| Formula | Symmetry | Functional | Remark | Result |
|---|---|---|---|---|
| SrCd2F6 | P-31m | vdW-DF3-opt2 | - | electron effective mass 0.54 m_0 |
| ScSb2Se4Br | C2/m, #12 | SevenNet-l3i5 (machine-learned potential) | - | average volume per atom 28.4 Å^3/atom |
| AgAlGe | F-43m, #216 | DFT (LDA) | without LO-TO splitting | highest phonon wavenumber at q = 0 (without LO–TO splitting) 229 cm⁻¹ |
| TaW2N3 | R32, #155 | DFT-PBEsol | - | heat of formation -0.66 eV atom⁻¹ |